Computed values

Hf2Nb3Te4 [Cm], shear strain of +2.4% between the [001] and [010] directions; r²SCAN; average nearest-neighbour interatomic distance 2.847 angstrom; shortest bond length from Nb to its first coordination sphere 2.833 angstrom; maximum first-shell bond length around niobium 3.068 angstrom
Ga3AlSe2S2 [P3m1], under uniaxial strain of +2.4% in the [1-100] direction, other dimensions fixed; HSE06+D3; average nearest-neighbour interatomic distance 2.397 angstrom; shortest bond length from Al to its first coordination sphere 2.340 angstrom; maximum first-shell bond length around aluminum 2.499 angstrom
LaCe2Sn3Bi6 [C2/m], under uniaxial strain of +3% in the [010] direction, other dimensions fixed; r²SCAN; average nearest-neighbour interatomic distance 3.386 angstrom; shortest bond length from La to its first coordination sphere 3.454 angstrom; maximum first-shell bond length around lanthanum 3.654 angstrom
CrWN2 [Pmm2], +1.6% (001) biaxial strain, out-of-plane dimension fixed; r²SCAN; average nearest-neighbour interatomic distance 2.128 angstrom; shortest bond length from W to its first coordination sphere 2.123 angstrom; maximum first-shell bond length around tungsten 2.165 angstrom
TaMoRu3Co3 [P-4m2], shear strain of +2.25% between the [100] and [001] directions; r²SCAN; average nearest-neighbour interatomic distance 2.596 angstrom; shortest bond length from Ta to its first coordination sphere 2.590 angstrom; maximum first-shell bond length around tantalum 2.663 angstrom
Ga7P2As2Sb3 [R3m], constrained to the In7P2As2Sb3 lattice; r²SCAN; average nearest-neighbour interatomic distance 2.626 angstrom; average distance from the Ga site to its 4 nearest neighbors 2.707 angstrom
Ti2S3 [R-3], +3% uniaxial strain along [11-20], other dimensions held; r²SCAN; average nearest-neighbour interatomic distance 2.458 angstrom; shortest bond length from S to its first coordination sphere 2.453 angstrom; maximum first-shell bond length around sulfur 2.516 angstrom
Y2ZrIr3 [P4/mmm], +2% biaxial strain in the (001) plane, other dimensions held; r²SCAN; average nearest-neighbour interatomic distance 2.906 angstrom; shortest bond length from Zr to its first coordination sphere 2.836 angstrom; maximum first-shell bond length around zirconium 2.836 angstrom
LaOs2Hg2C [P4/mmm], constrained to the LaOs2Zn2C lattice; r²SCAN; average nearest-neighbour interatomic distance 2.315 angstrom; average distance from the Hg site to its 5 nearest neighbors 2.577 angstrom
VCrO2 [R-3m], constrained to the VMoO2 lattice; PBEsol; average nearest-neighbour interatomic distance 2.013 angstrom; average distance from the Cr site to its 2 nearest neighbors 2.017 angstrom
Sc3Sb2Te [P-3m1], constrained to the Y3Sb2Te lattice; r²SCAN; average nearest-neighbour interatomic distance 3.052 angstrom; average distance from the Sc site to its 6 nearest neighbors 3.103 angstrom
Zr10CrW [P-1], +1.6% (001) biaxial strain, out-of-plane dimension fixed; r²SCAN; average nearest-neighbour interatomic distance 2.859 angstrom; shortest bond length from Zr to its first coordination sphere 2.744 angstrom
Ir2VAl [Fm-3m], on the lattice of Mn2VAl; PBEsol; average nearest-neighbour interatomic distance 2.485 angstrom; average distance from the Ir site to its 8 nearest neighbors 2.485 angstrom
gallium iron oxide [P63/mmc], ↑↑↓↓ spin order; PBEsol; average nearest-neighbour interatomic distance 1.950 angstrom
KGaGeO4 [I-4], under uniaxial strain of -3% in the [110] direction, other dimensions fixed; r²SCAN; average nearest-neighbour interatomic distance 1.871 angstrom; shortest bond length from Ge to its first coordination sphere 1.718 angstrom; maximum first-shell bond length around germanium 1.801 angstrom
PbSrSc4O8 [P-31m], on the lattice of BaSrSc4O8; HSE06; average nearest-neighbour interatomic distance 2.076 angstrom; average distance from the Pb site to its 12 nearest neighbors 3.200 angstrom